Task: estimate the PBEsol ΔSCF on r2SCAN+rVV10 geometries result for a Cl atom (bonded to 3 Y of the surface) of reacted HCl (split into Cl (on Y) and H (on O)) on Y2O3(111) (bixbyite, clean surface) (adsorption density 0.52 nm⁻²) (remark: its lab check passed, but had no case like this; other products may be lower).
Answer: BE(Cl 2p3/2) relative to E_vac of the surface prior to adsorption (single-line experimental calibration) 203.41 eV

Task: estimate the PBEsol on r2SCAN geometries result for Re dissolved in zirconium disilicide [Cmcm] (chemical potentials bounded by the elemental phases or spontaneous vacancy formation, competing compounds not considered) (remark: not checked against measurements).
Answer: equilibrium Ea for interstitial diffusion from the ground-state site, Zr-rich 3.52 eV and equilibrium Ea for interstitial diffusion from the ground-state site, Si-rich 3.52 eV

Q: What does DFT-HSE06 give for ZrO2 in the polar orthorhombic Pca2_1 structure with N substituted on 1.56% and Cl on 1.56% of the anion sites (no applied stress, Zr32O62NCl model cell, single-domain crystal, axis convention: 1 the longest axis, 3 parallel to P on the fluorite-referenced branch) (remark: not checked against measurements)?
A: The piezoelectric coefficient e33 is -1.47 C/m2, the piezoelectric coefficient e31 is -2.17 C/m2, the piezoelectric coefficient e32 is -1.89 C/m2, the piezoelectric coefficient e15 is -0.36 C/m2 and the piezoelectric coefficient e24 is 0.61 C/m2.

Task: estimate the r2SCAN on r2SCAN+rVV10 geometries result for an unsupported (-111) nanosheet comprising 6 cationic layers of m-ZrO2 (P21/c) (unpassivated, 1 La_Zr and 1 F_O per 44 Å² cell, sited in the outermost cation layer) (remark: not checked against measurements).
Answer: La solution energy with hexagonal La2O3 and HF as sources and monoclinic ZrO2 and H2O as sinks -2.321 eV per La and change in the vacuum level difference across the slab relative to the undoped slab (surface closer to the dopants minus surface farther away) -0.77 eV